First-principles data

* Na4Ta2NbBiO12 (#139): DFT-PBEsol electron band mass 0.40 m_e
* Hg4TiGeSe8 (#5): DFT-r2SCAN electron band mass 0.24 m_e
* ordered MgGe0.5Si0.5N2 (#7): GLLB-SC electron band mass 0.33 m_e
* Ta2NbVO10 (#6): DFT-PBE electron band mass 1.70 m_e
* Sc2Ge2Se3S2 (#164): DFT (LDA) (remark: doubtful) electron band mass 0.29 m_e
* MgPbO2 (P4mm): DFT-r2SCAN electron band mass 0.41 m_e
* ScLaBiAlO6 (R3): DFT (LDA) electron band mass 0.48 m_e
* ZrSSe (P3m1), sheet, 2 layers: PBE+D3(BJ) electron band mass 0.42 m_e
* TaNbP2O10 (P4mm): WC electron band mass 1.39 m_e
* ordered Mg0.25Cd0.25Zn0.5O (#6): DFT-PBE electron band mass 0.16 m_e
* ordered HfGe0.5Si0.5O4 (#12): DFT-PBEsol electron band mass 0.39 m_e
* H4SnN2F2 (#12), two-dimensional structure, layer count 2: DFT-r2SCAN electron band mass 0.42 m_e